κ-Fe3AlC (Pm-3m) by DFT-r2SCAN → net magnetization 1.18 μB/atom
CrGe2S3 (Immm) by DFT-r2SCAN → net magnetization 0.67 μB/atom